1. bare TiN(100), H2 adsorbed on a full inhibitor layer of 3-hexyne (bound by hexyne → C6H9* + ½ H2; 2.8 per nm²), 1.78 nm² cell, gas at 10 Pa: transition-state theory on r²SCAN+rVV10 (remark: this method missed its lab check on layers' densities and losses) log₁₀ of the equilibrium fractional surface coverage of the undissociated molecule at 250 °C, reactions excluded -8.5